First-principles data

[r2SCAN] Ca2Pd6Ge in P-3m1: mean Bader charge (Ca) = 1.40 e, mean Bader charge (Pd) = -0.53 e, mean Bader charge (Ge) = 0.40 e